Formula, Space group, Method, Result
Mg2Ir2Zn, Immm, r2SCAN, EFG V_zz (Ir) -28.5 ×10²¹ V/m²; electric field gradient asymmetry η at the iridium nucleus 0.61
Tl₃OsBr₂Cl₆, "C2/m, #12", r²SCAN+rVV10, EFG V_zz (Os) -7.15 ×10²¹ V/m²; electric field gradient asymmetry η at the osmium nucleus 0.27; modulus of the osmium nuclear quadrupole coupling e²Qq/h 149 MHz; highest Os NQR frequency 75.3 MHz
Ag2AuF, R3m, r2SCAN, EFG V_zz (Au) 0.85 ×10²¹ V/m²; electric field gradient asymmetry η at the gold nucleus 0.00; modulus of the gold nuclear quadrupole coupling e²Qq/h 11.3 MHz; highest Au NQR frequency 5.64 MHz
AgHg₂O₂(NO₃), "Pnma, #62", r²SCAN+rVV10, EFG V_zz (Hg) -56.7 ×10²¹ V/m²; electric field gradient asymmetry η at the mercury nucleus 0.12; modulus of the mercury nuclear quadrupole coupling e²Qq/h 530 MHz; highest Hg NQR frequency 266 MHz
Fe₃Ni₄Ir, "C2/m, #12", r2SCAN, EFG V_zz (Ir) 4.99 ×10²¹ V/m²; electric field gradient asymmetry η at the iridium nucleus 0.68; modulus of the iridium nuclear quadrupole coupling e²Qq/h 98.5 MHz; highest Ir NQR frequency 52.9 MHz
SrMg₃Au, "P2₁/m, #11", r2SCAN, EFG V_zz (Au) -18.5 ×10²¹ V/m²; electric field gradient asymmetry η at the gold nucleus 0.81
KCdAuS₂, "P2/c, #13", r²SCAN+rVV10, EFG V_zz (Au) -56.1 ×10²¹ V/m²; electric field gradient asymmetry η at the gold nucleus 0.18; modulus of the gold nuclear quadrupole coupling e²Qq/h 742 MHz; highest Au NQR frequency 373 MHz
CaIrAsO6, P-31c, r2SCAN, EFG V_zz (Ir) -22.6 ×10²¹ V/m²; electric field gradient asymmetry η at the iridium nucleus 0.00